Simulation summary

PBE+D3(BJ) gives As2Se3 (C2/m) (+1% isotropic strain within the (100) plane) a longest distance from Se to its first shell of neighbours of 3.012 Å and a strain normal to the (100) plane of -0.621 %.